Ag4Zn5 (space group I4/mmm) by DFT-r2SCAN (remark: metallic, and in good metals electrons carry most of the heat) -> electronic thermal conductivity from the Wiedemann–Franz law at 300 K 130 W m⁻¹ K⁻¹, K/G 4.24, speed of longitudinal sound waves 3.89 km/s, speed of sound (transverse waves) 1.65 km/s, average sound speed v_avg 1.86 km/s, Debye temperature 223 K, minimum lattice thermal conductivity 0.65 W m⁻¹ K⁻¹
NiNa₄F₆ (space group R3̄c, no. 167) by r2SCAN+U -> distance between the nearest nickel and fluorine atoms 1.99 Å, distance between the nearest sodium and fluorine atoms 2.27 Å
GaLaN (space group Cmcm, no. 63) by DFT-r2SCAN -> E_form -1.10 eV per atom
Mg8Au2Ga3 (space group Cmmm) by DFT-r2SCAN -> plasma energy ħω_p 4.89 eV, root-mean-square Fermi velocity 7.52 ×10⁵ m/s, ρλ 16.3 ×10⁻¹⁶ Ω m², lowest plasma frequency ω_p 4.35 eV, max. plasma freq. 5.77 eV, ρλ product along the best axis 11.9 ×10⁻¹⁶ Ω m²
CaSbAs (space group Cmcm, no. 63) by r2SCAN+rVV10 -> Ca 3d partial density of states at the Fermi level per eV per Ca atom 0.17, Sb 5s partial density of states at the Fermi level per eV per Sb atom 0.045, Sb 5p partial density of states at the Fermi level per eV per Sb atom 0.37, As 4s partial density of states at the Fermi level per eV per As atom 0.026, As 4p partial density of states at the Fermi level per eV per As atom 0.30
FeTiScSi₂ (space group C2/m, no. 12) by DFT-r2SCAN -> bulk modulus K 123 GPa
AlPd₆Cr (space group Cmmm, no. 65) by DFT-r2SCAN -> resistivity–mean free path product along the worst axis 23.4 ×10⁻¹⁶ Ω m²
BiNi₂Te (space group P6̄m2, no. 187) by DFT-r2SCAN -> C11 163 GPa, C12 81.2 GPa, C13 76.2 GPa, C33 155 GPa, C44 42.1 GPa
SnKRbS₃ (space group P1̄, no. 2) by r2SCAN+rVV10 shifted to the HSE06 gap -> direct-transition absorption onset at α = 1 × 10⁴ cm⁻¹ 3.46 eV, calculated excess of the optical onset over the energy gap 0.06 eV, direct-transition absorption onset at α = 10 × 10⁴ cm⁻¹ 3.92 eV, linear absorption coefficient (direct transitions, 589 nm) 0.00 per μm, theoretical maximum power conversion efficiency of a 0.5 μm thick solar cell from direct absorption 1.4 %
Sn₂Ga₄RhLa₂ (space group I4/mmm, no. 139) by DFT-r2SCAN -> plasma energy ħω_p 4.00 eV, root-mean-square Fermi velocity 5.75 ×10⁵ m/s, ρλ 18.5 ×10⁻¹⁶ Ω m², lowest plasma frequency ω_p 3.77 eV, max. plasma freq. 4.10 eV, ρλ product along the best axis 17.6 ×10⁻¹⁶ Ω m²
Ca6Te5Se (space group C2/m) by r2SCAN+rVV10 -> C44 35.5 GPa, C55 35.6 GPa, C66 28.7 GPa, C15 -9.6 GPa, C25 9.5 GPa, C35 0.0 GPa
La₄As₂S₉ (space group Pbcn, no. 60) by r2SCAN+rVV10 -> 3p-projected electron count per S site in the occupied bands 4.6, occupied S 3p band centre relative to the VBM -1.95 eV
Fe3Ni6Ge (space group P21/m) by DFT-r2SCAN -> main component V_zz of the EFG tensor at Ge 5.38 ×10²¹ V/m², η_Q(Ge) 0.47, magnitude of e²qQ/h at the Ge site 25.5 MHz, maximum germanium nuclear quadrupole resonance (NQR) frequency 4.17 MHz
Sn₇In₅ (space group Pmm2, no. 25) by DFT-r2SCAN -> E_form 0.14 eV per atom
PdCoRb₂O₄ (space group Amm2, no. 38) by DFT-HSE06 -> calculated direct band gap 2.33 eV
AlGa₁₂Y₂ (space group P4/nbm, no. 125) by DFT-r2SCAN -> 4d-projected electron count per Y site in the occupied bands 2.1, DOS-weighted average of E − E_F over occupied Y 4d states -2.61 eV, 4s-projected electron count per Ga site in the occupied bands 1.1, DOS-weighted average of E − E_F over occupied Ga 4s states -6.53 eV, 4p-projected electron count per Ga site in the occupied bands 2.1, DOS-weighted average of E − E_F over occupied Ga 4p states -3.98 eV
CuNaRbBr₄ (space group P1̄, no. 2) by r2SCAN+rVV10 -> calculated band gap E_g 0.38 eV
Cs2TiO3 (space group Cmcm) by DFT-r2SCAN -> ΔE_hull 13 meV per atom, cohesive energy per atom 5.03 eV per atom, ρ 4.28 g/cm3
Ra2FeNpO6 (space group I4/mmm) by r2SCAN+U -> ΔE_hull 0.0 meV per atom, ρ 9.09 g/cm3, heat of formation with spin-orbit effects included -2.975 eV per atom
Sn₂ZnBaS₆ (space group C2/c, no. 15) by r2SCAN+rVV10 -> VB1–VB2 splitting 0.22 eV
SnPO3F (space group P21/c) by r2SCAN+rVV10 -> dE_g/dP -128 meV/GPa, calculated band-gap deformation potential dE_g/d ln V 2.93 eV, calculated direct-gap volume deformation potential a_V 2.93 eV, bulk modulus (K) 22.9 GPa
C26H34N4O6S2 (space group P-1) by r2SCAN+rVV10 -> 2p-projected electron count per N site in the occupied bands 3.9, occupied N 2p band centre relative to the VBM -5.44 eV, 3p-projected electron count per S site in the occupied bands 3.9, occupied S 3p band centre relative to the VBM -3.93 eV
C8H6N2S6 (space group P21/c) by r2SCAN+rVV10 -> electron effective mass 0.87 mₑ
RuTa₂Hf (space group Immm, no. 71) by DFT-r2SCAN -> plasma energy ħω_p 5.37 eV, root-mean-square Fermi velocity 6.54 ×10⁵ m/s, ρλ 11.6 ×10⁻¹⁶ Ω m², lowest plasma frequency ω_p 3.89 eV, max. plasma freq. 6.06 eV, ρλ product along the best axis 9.29 ×10⁻¹⁶ Ω m²
ordered HfAsTe₀.₅S₀.₅ (space group Imm2, no. 44) by DFT-r2SCAN -> main component V_zz of the EFG tensor at As 22.9 ×10²¹ V/m², η_Q(As) 0.33, magnitude of e²qQ/h at the As site 172 MHz, maximum arsenic nuclear quadrupole resonance (NQR) frequency 87.7 MHz, main component V_zz of the EFG tensor at Te 11.1 ×10²¹ V/m², η_Q(Te) 0.71
ScCu₂Bi₂O₄Te₂ (space group I4/mmm, no. 139) by r2SCAN+rVV10 -> position of the reflectivity dip 740 nm, reflectance at the local minimum of the reflection spectrum 14 %
WYGe₃ (space group P6₃/mmc, no. 194) by DFT-r2SCAN -> average imaginary part of the interband relative permittivity (800–2500 nm) 32
BiCmV₂O₈ (space group I4̄m2, no. 119) by r2SCAN shifted to the HSE06 gap -> index of refraction at 589 nm for light polarized perpendicular to the c-axis 2.13, n (E ∥ c, λ = 589 nm) 2.33
La2RuIr3Ge4 (space group P-4m2) by DFT-r2SCAN -> average imaginary part of the interband relative permittivity (800–2500 nm) 31
Au₈Ca₃Si₃ (space group C2/m, no. 12) by DFT-r2SCAN -> shear modulus G 29.9 GPa, modulus of elasticity in tension 80.8 GPa, Poisson's ratio ν 0.35, ρ 10.9 g/cm3, bulk modulus (K) 87.4 GPa, A^U 0.58
Pd₃Fe (space group Imm2, no. 44) by DFT-r2SCAN -> color coordinate L* 84, colour parameter a* 1, b* coordinate in CIELAB colour space 2, C*_ab 2
Ba₈Si₆Bi (space group Pbcn, no. 60) by DFT-r2SCAN -> main component V_zz of the EFG tensor at Bi 25.3 ×10²¹ V/m², η_Q(Bi) 0.03, magnitude of e²qQ/h at the Bi site 258 MHz, maximum bismuth nuclear quadrupole resonance (NQR) frequency 43.0 MHz